{"formula": "ordered LiCl₀.₈Br₀.₂", "sg": "Immm", "case": "-1.2% (010) biaxial strain", "xc": "PBEsol", "unit-cell parameter a [Å]": 3.585, "length of lattice vector b [Å]": 5.186, "lattice constant c [Å]": 17.94, "ρ [g/cm³]": 2.553, "average nearest-neighbor distance [Å]": 2.502, "shortest Br nearest-neighbour distance [Å]": 2.593}